O interstitial in amorphous In-Zn-O (In:Zn = 1:3), mean value over the sites by HSE06 (relaxed in HSE06) + transition-state theory with r2SCAN prefactors (remark: a learned potential made the glass; not checked against measurements; it may sooner change its charge at some sites; a lower hop is often missed) => log10 of the lowest-barrier hop's rate per second (charge -2, the spare oxide ion moves on, at 100 °C) 3.6, log10 of the lowest-barrier hop's rate per second (charge -2, the spare oxide ion moves on, at 250 °C) 6.2, log10 of the lowest-barrier hop's rate per second (charge -2, the spare oxide ion moves on, at 400 °C) 7.7
monoclinic hafnium dioxide, Sc–W complex (Sc_Hf–W_Hf), charge -1, spin 1, about C1 symmetry, nucleus: Hf with 7 O at 2.05 to 2.25 Å, 3.41 Å from the atom with the most spin by HSE06 hybrid DFT (remark: hardly checked against measurements for such a metal; the isotropic part lacks core polarization) => isotropic ¹⁷⁷Hf hyperfine coupling a 8.34 MHz, axial ¹⁷⁷Hf hyperfine coupling b (A∥ = a + 2b) 0.25 MHz
5-layer stack of InSe in AbbA BccB CaaC BccB CaaC stacking, stacking notation starts at the bottom, capitals mark anions by optB86b-vdW (remark: not checked against measurements) => valence band maximum relative to the vacuum above -5.565 eV, conduction band minimum relative to the vacuum above -4.971 eV
amorphous mixed oxide of indium, gallium and zinc in the atomic proportions 1:1:2, O atom (bonded to 2 Ga and 1 Zn at 1.86 to 1.99 Å), sample 8, generated by quenching, no defect introduced by HSE06 on r2SCAN geometries (remark: such values missed their lab check; a learned potential made the glass) => quadrupole coupling C_Q of ¹⁷O 5.40 MHz
cubic indium(III) phosphide (InP) in F-43m, In on P's site at the In core of the 90° Shockley partial, Burgers vector 1/6⟨112⟩, line along ⟨110⟩, glide plane (111), core structure: glide set, with the double-period reconstruction, one defect per 16.7 Å of line by r2SCAN meta-GGA (remark: not checked against measurements) => transition level above the bulk valence band (+1/0, at the core) 0.59 eV, transition level above the bulk valence band (+1/0, in the bulk) 0.49 eV, transition level above the bulk valence band (0/-1, in the bulk) 0.75 eV
Si0.75Ge0.25(110)/SiO2 interface with Si0.75Ge0.25 pseudomorphically strained to Si, Si dangling bond (backed by three Si, a centre of the Pb family) near the interface, 0.9 Å into the Si0.75Ge0.25 from interface 1, total charge +1, reaction: Si-H → bare Si + H in a nearby bond by HSE06 hybrid DFT (remark: one path at one site in one model; this method missed its lab check) => energy of the transition state relative to the neutral passivated site alone and a hole at the valence edge of Si0.75Ge0.25 2.73 eV, energy of the final state relative to the neutral passivated site alone and a hole at the valence edge of Si0.75Ge0.25 1.99 eV
ferroelectric o-phase (Pca21) Hf0.5Zr0.5O2 (001) layer between two grounded Ta-terminated TaN (111) contacts, thickness 8 cation planes, ordered alloy, NaCl-type TaN strained to the film, abrupt single-domain model, cubic fluorite as the polarization reference, top interface with 1/2 additional O per outermost cation, polarization up (toward the top) by r2SCAN+rVV10 (remark: not checked against measurements; an electrode reconstructed) => out-of-plane electric field in the film (negative if it opposes the polarization) 0.4 MV/cm
cubic ordered Mg0.75Cd0.25Te in P-43m, Sb substitutional on Cd (Sb_Cd), alloy with an ordered atomic arrangement by HSE06 hybrid DFT (remark: spin-orbit coupling matters here, and is left out; a charge may not be stable; the host's gap may be too narrow) => transition level above valence band (+2/+1) 0.22 eV, transition level below conduction band (+2/+1) 2.54 eV
tetragonal barium titanium oxide, Mn at an interstitial site (Mn_i) by r2SCAN meta-GGA (remark: the perfect host is probably unstable at 0 K) => distance from the Mn atom to its nearest neighbour, O (charge +2) 1.89 Å
Au(111) with 0.9 F/nm² on the terrace, etch step *AuF + *F → AuF2(g) (the Au is an adatom, and takes F from the terrace), 1.16 nm² surface cell by rev-vdW-DF2//r2SCAN+rVV10 (remark: not checked against measurements) => reaction energy (to the adsorbed products, before desorption) -0.46 eV
rhombohedral ordered PbZr0.5Ti0.5O3 in R3m, Ir substitutional on Pb (Ir_Pb), Wyckoff 3a site with 9 O neighbours, mean distance 2.77 Å, chemical potentials set to the elemental phases by r2SCAN with HSE06 band edges (remark: a lower state may be missing; not checked against measurements) => formation energy with Fermi level in mid gap 3.48 eV, most stable charge with Fermi level in mid gap -1 e
pristine rutile GeO2(110), etch step *GeCl2 + HCl(g) → *GeCl2-Cl + H (on 1 O) (HCl splitting its H-Cl bond; once the site has reacted with 2 HCl), 1.07 nm² surface cell by r2SCAN+rVV10 (remark: sensitive to the slab's thickness; charges from the smooth valence density) => total Bader charge of the atoms that came from the gas (at the transition state) 0.05 e
interstitial H near the interface of amorphous Y2O3 on amorphous SiO2, 3.9 Å into the amorphous SiO2 from interface 1, bonded to 1 O at charge +1, bonded to 1 Si at charge -1 by HISS (remark: one site in one model; shallow levels aren't counted; its depth differs with its charge) => stable charge with the Fermi level at the VBM of amorphous Y2O3 1 e, stable charge with the Fermi level at the CBM of amorphous Y2O3 -1 e
OH-terminated α-cristobalite SiO2(101) with 4.9 OH nm⁻² as single silanols, reaction Ga-O-H* + SiH3(NiPr2) → Ga-O-SiH3* + HNiPr2 (next cycle's ligand exchange; following O-H* + GaMe3 → O-GaMe2* + CH4 and then O-GaMe2* + H2O → O-GaMe(OH)* + CH4 and then O-GaMe(OH)* + H2O → O-Ga(OH)2* + CH4; the grafted Ga is bonded to one O and one OH of the surface), 1.63 nm² supercell by r2SCAN+rVV10 (remark: the reference surface relaxed to a lower form; the starting fragment isn't quite the equation's) => change in the cell's outward dipole (after the step, with any gaseous product gone, from the surface before the step) -0.19 e Å
CH3O on Me-amd-precovered Rh(111) (2.5 Me-amd/nm²), 1.57 nm² cell, Me-amd: N,N'-dimethylacetamidinate by rev-vdW-DF2 (remark: this method missed its lab check on clean surfaces) => formation energy (against CH4(g), H2O(g) and H2(g)) 0.93 eV
amorphous InGaZnO4 with 6.9 OH per nm², W atom (in F4W; bonded to 4 F, and to 2 O of the surface) of the adsorbed product of the step O-H* + O-WF5* → (O)2WF4* + HF (earlier: WF6 binds at O-H and loses F as HF), coverage 0.86 per nm² by r2SCAN ΔSCF on r2SCAN+rVV10 geometries (remark: not checked against measurements; one small patch, and a learned potential made the glass; the surface is metastable, as it has a lower form; the product may have lower forms; less sure, as electrons probably drifted into a level that the hole pulls down; less sure for a transition metal in a compound) => core-level W 4f7/2 binding-energy shift (relative to W bonded to 6 F in gaseous WF6) -4.14 eV, final-state (screening) part of the W 4f7/2 shift (relative to W bonded to 6 F in gaseous WF6) -1.86 eV
short-circuited Ir/o-Hf0.5Zr0.5O2/Ir heterostructure (polar Pca2_1 phase, all layers (111)-oriented), 6 cation planes thick, ordered alloy, fcc Ir strained to fit the film, abrupt single-domain model, polarization counted from cubic fluorite, polarized from bottom to top, with one O vacancy just above cation plane 4 from the bottom (by its place in the cubic fluorite), on a site that is threefold in the bulk, one per 45 Å², neutral cell by r2SCAN+rVV10 (remark: not checked against measurements; the defect may be spread over several sites) => distance from the emptied site to the nearest Zr (after relaxation) 2.11 Å, distance from the emptied site to the nearest O (after relaxation) 1.65 Å, distance from the emptied site to the nearest Hf (after relaxation) 2.30 Å
C2H4 adsorbed on bare TiN(111), ending in Ti, coverage 1.08 per nm², intact by vdW-DF2 (remark: the same calculation in r2SCAN+rVV10 missed its lab check; at best metastable, as a reacted form is lower in r2SCAN+rVV10) => adsorption energy (negative if bound) -1.80 eV
C–SiI3 bond scission in cyclo[C(CH2CH3)(SiI3)CHCHCHCH]* giving (EtCp)* + SiI3* on Ni/Si-terminated NiSi(010) (lattice axes b < a < c) by optB88-vdW//rev-vdW-DF2 (remark: the same calculation in rev-vdW-DF2 missed its lab check; the surface itself rearranges) => activation barrier from the adsorbed reactant 0.60 eV, energy of the transition state relative to the gas-phase reactant -1.56 eV
aqueous reaction H4F2N2Si2 (SMILES F[Si]1(F)N[SiH2]N1) + H2O → SiF2(OH)(NHSiH2NH2), in pure water, 1 M undissociated molecules, continuum solvation only by ωB97M-V/SMD//B3LYP-D4 (remark: checked against only a few measurements) => Gibbs energy of reaction at 25 °C -97.2 kJ/mol, electronic energy of reaction -133.8 kJ/mol
V_In near the interface of coherently strained In0.5Ga0.5As on InP(001), 0.8 angstroms inside the InP from interface 1, at a site with 2 As and 2 P bonds by HSE06 hybrid DFT (remark: one site in one model; the defect moves or rebonds away from this site) => net spin moment (charge state +3) 0.00 μB, shortest distance across the vacancy, P-As (charge state +3) 2.37 Å
near-interface Ga dangling bond backed by three As, HfO2 on GaAs(110), 1.0 Å into the GaAs from interface 1, the upper (110) face of GaAs against HfO2, total charge +1, reaction: Ga-H + H on an anion → bare Ga + H2 by HISS (remark: one path at one site in one model; not checked against measurements) => energy of the transition state relative to the neutral dangling bond alone, H2 in the gas and a hole at the valence edge of GaAs -0.72 eV, energy of the final state relative to the neutral dangling bond alone, H2 in the gas and a hole at the valence edge of GaAs -1.14 eV
CeO2 in Fm-3m, (110) surface, fluorite-type structure, 15.4 Å slab, with a stepped cut in a cell of 3.85 × 10.88 Å, for the O atom 1.83 Å below the outermost atom by r2SCAN meta-GGA (remark: may depend on the slab's thickness) => Bader charge -1.17 e, shortest O-Ce distance 2.285 Å
gaseous V(iPr-amd)(C5Me5)Cl, from the crystal with space group P21/c, 4 formula units per primitive cell by r2SCAN on an unrelaxed geometry taken from a crystal => energy of the S = 0 state relative to the S = 1 state 114 kJ/mol